With r²SCAN, we obtain for a (001)-oriented MgZrNi₂Bi₂ surface in I-42d (2 Ni termination above MgZrBi₂, from the bulk band edges) an EA of 3.40 eV.